transition-state theory on optB88-vdW//r2SCAN+rVV10 predicts that RuO4 adsorbed on methylated amorphous SiO2 (a model of SiOCH), with 2.8 Si-CH3 and 1.4 OH per nm² (1.45 nm² cell) (remark: not checked against measurements; a lower, reacted state exists; one patch of a glass that a learned potential made; the slab may have a lower form) has an Arrhenius activation energy for molecular desorption (250 °C) of 0.58 eV, a log10 k_des (k_des in s⁻¹) for desorption of the intact molecule at 150 °C of 8.5, a log10 k_des (k_des in s⁻¹) for desorption of the intact molecule at 250 °C of 9.8, a log10 k_des (k_des in s⁻¹) for desorption of the intact molecule at 350 °C of 10.7 and a log10 k_des (k_des in s⁻¹) for desorption of the intact molecule at 450 °C of 11.3.